Sc2PdSb3 (space group P-4m2), +0.75% biaxial strain in the (001) plane / PBEsol / volume 22 Å³ per atom
C2H9N11O8 (space group C2/c), at 1.5 GPa / rVV10 (remark: without LO-TO splitting) / highest phonon wavenumber at q = 0 (without LO–TO splitting) 3493 cm-1